Task: estimate the HSE06-D3(BJ)//r²SCAN+rVV10 result for the reaction P(SiH3)3(g) + Cl* → P(SiH3)2* + SiH3Cl(g) (exchange with a surface group; the two bonds swap partners) at a surface Ge atom next to Ge on chlorine-passivated silicon (001) surface with 2×1 periodicity (in-plane supercell area 2.36 nm²) (remark: not checked against measurements).
Answer: adsorption energy before reaction (negative if bound) -0.44 eV, reaction energy with both reactants and products at infinite separation -0.47 eV and reaction energy from separated reactants to adsorbed products, before desorption -0.23 eV

Task: estimate the HSE06-D3(BJ)//r²SCAN+rVV10 with a CCSD(T) cluster correction result for the etch step (*Si)3Si• + COF2(g) → (*Si)3SiF + COF(g) (the dangling bond taking F from COF2) on Si(111), with one F on each top Si atom (1.15 nm² cell) (remark: not checked against measurements).
Answer: adsorption energy before reaction (negative if bound) -0.23 eV, energy of the separated products relative to the separated reactants -0.47 eV, reaction energy from the separated reactants to the adsorbed products, before desorption -0.59 eV and product desorption energy 0.12 eV

Q: What does r²SCAN+rVV10 give for the etch step (*N)2(*NH)Si(NH2) + H2O(g) → (*N)(*NH)Si(NH2)(OH) + *NH (H2O breaking the Si-N back bond (to *N)) on β-Si3N4(0001) passivated by 6.0 NH2 and 6.0 NH per nm² (1.50 nm² slab cell) (remark: not checked against measurements)?
A: The adsorption energy before reaction (negative if bound) is -0.48 eV, the reaction energy with the separated reactants as the zero of energy is 0.90 eV and the reaction energy relative to the separated reactants, at the most favorable site found is -0.06 eV.

Task: estimate the HSE06-D3(BJ)//r²SCAN+rVV10 result for the reaction O-Hf(NEt2)3* + H2S → O-Hf(NEt2)2(SH)* + HNEt2 (co-reactant's ligand exchange; following O-H* + Hf(NEt2)4 → O-Hf(NEt2)3* + HNEt2; the grafted Hf is bonded to one O and one OH of the surface) on α-cristobalite SiO2(101) terminated by 4.9 non-geminal single silanol groups per nm² (in-plane supercell area 1.63 nm²) (remark: not checked against measurements).
Answer: adsorption energy before reaction (negative if bound) -0.52 eV, reaction energy with both reactants and products at infinite separation -0.25 eV, energy change from the separated reactants to the separated products, at the energetically preferred site found -0.56 eV, reaction energy from separated reactants to adsorbed products, before desorption -0.74 eV and desorption energy of the gaseous product 0.49 eV

Q: What does rev-vdW-DF2//r²SCAN+rVV10 give for the reaction O-Hf(NEtMe)3* + H2O → O-Hf(NEtMe)2(OH)* + HNEtMe (co-reactant's ligand exchange; following O-H* + Hf(NEtMe)4 → O-Hf(NEtMe)3* + HNEtMe; the grafted Hf is bonded to two O of the surface) on monoclinic HfO2(-111) with hydroxyl coverages of 2.3 OH/nm² (terminal) and 2.3 OH/nm² (bridging) (in-plane supercell area 1.31 nm²) (remark: not checked against measurements)?
A: The adsorption energy before reaction (negative if bound) is -1.15 eV, the reaction energy with both reactants and products at infinite separation is -0.69 eV, the energy change from the separated reactants to the separated products, at the energetically preferred site found is -0.91 eV, the reaction energy from separated reactants to adsorbed products, before desorption is -0.67 eV and the desorption energy of the gaseous product is -0.01 eV.

Task: estimate the rev-vdW-DF2//r²SCAN+rVV10 result for the reaction GaCl3(g) + H* → GaCl2* + HCl(g) (exchange with a surface group; the molecule's Cl atom bonds to the surface group's H atom, and the rest of the molecule stays on the surface) at a surface N adatom on 2×2-reconstructed GaN(0001) surface with N adatoms and H coverage (in-plane supercell area 1.05 nm²) (remark: not checked against measurements).
Answer: adsorption energy before reaction (negative if bound) -2.83 eV, reaction energy with both reactants and products at infinite separation 0.52 eV, reaction energy from separated reactants to adsorbed products, before desorption 0.12 eV and desorption energy of the gaseous product 0.40 eV

Q: What does rev-vdW-DF2//r²SCAN+rVV10 give for the reaction N2(g) → N2* (addition to dangling bonds; one N atom bonds to each site) at an atom of a step's edge and the lower terrace's nearest (bare Si and bare C) on otherwise H-terminated 4H-SiC(000-1) with bilayer steps (in-plane supercell area 2.62 nm²) (remark: not checked against measurements; one of the step's bonds has already formed)?
A: The adsorption energy before reaction (negative if bound) is -0.44 eV.